| crystal | system | functional | remark | result |
|---|---|---|---|---|
| interstitial O<sub>2</sub> in a-InGaZnO with In:Ga:Zn = 2:1:2 | adjacent to a void, where the charge 0 state is a triplet O<sub>2</sub> molecule with no metal bound to either O | r2SCAN | a learned potential made the glass; not checked against measurements, and a related check on crystals missed; one site in one model; includes a lasting rearrangement of the glass | (−2/0) defect level below the bottom of the conduction band 0.44 eV; (−1/0) defect level below the bottom of the conduction band 0.12 eV |
| interstitial carbon near the 4H-SiC(1-100)/SiO<sub>2</sub> interface | 0.6 Å into the amorphous SiO2 from interface 2, bonded to 1 C + 1 O at charge +2, bonded to 1 C + 2 Si at charge -2, Fermi level at the VBM of 4H-SiC, against graphite | r2SCAN | one site in one model; not checked against measurements | defect formation energy in charge state +2 1.40 eV; defect formation energy in charge state +1 1.40 eV; defect formation energy in charge state 0 2.63 eV; defect formation energy in charge state -1 5.10 eV |